Computed values

| crystal | symmetry | theory | lowest optical phonon at the zone centre (negative if imaginary) [cm⁻¹] |
|---|---|---|---|
| ordered Sc₀.₈Ga₀.₂N | Immm | PBEsol | 87.49 |
| ordered Cd₀.₈Hg₀.₂Te | I4̄m2 | PBEsol | 23.03 |
| Sc4Ru3Ga | R-3m | PBEsol | 104.6 |
| Hf5TiN5 | C2/m | PBEsol | 121.5 |